We ran r2SCAN on Tm3ScV4Ge4 (space group P4mm) (remark: 4f levels left out) and found that its theoretical bandgap energy is 0.00 eV. When Au2O (space group P4/nmm) (no spin) is calculated with r2SCAN+rVV10, the theoretical density is 13.75 g cm⁻³, the cohesive energy per atom is 3.22 eV per atom and the DOS(E_F) is 0.173 per eV per atom.